Task: estimate the PET-OMat-S (machine-learned potential) result for ScInTl₂F₆ [Fm3̄m].
Answer: lowest Γ-point phonon frequency excluding acoustic modes (imaginary reported as negative) -81.56 cm⁻¹

Task: estimate the HSE06@PBE result for Li3AgCl3Br [I4mm] (+2% uniaxial strain along [110], other dimensions held).
Answer: calculated minimum direct energy gap 4.751 eV

Q: What does DFT (PBEsol) give for MgFeO2 [R-3m] (+1.6% biaxial strain in the (0001) plane)?
A: The ε⊥ (normal to the (0001) plane) is -1.268 %.

Task: estimate the PW91 result for delta-niobium mononitride.
Answer: DOS near EF (about ±0.2 eV) 0.531 states/eV per atom

Q: What does DFT (PBE) give for Al₂GaIn₂P₅ [Cm] (-1% biaxial strain in the (010) plane)?
A: The longest P bond length in the first coordination shell is 2.559 Å and the ε⊥ (normal to the (010) plane) is 0.639 %.

Task: estimate the SevenNet-0+D3(BJ) (machine-learned potential) result for BiSbSe3 [P21/m].
Answer: configurational energy relative to the ordered R3m structure containing 33% unlike pairs -5.728 meV/atom

Q: What does HSEsol give for a sheet of SbSBr (on the lattice of NiSBr)?
A: The calculated bandgap is 0.00 eV.

Task: estimate the DFT-LDA result for Bi₂Sb₄Se₂Te₇ [C2/m] (+1.6% uniaxial strain along [010]).
Answer: volume 31.0 Å^3/atom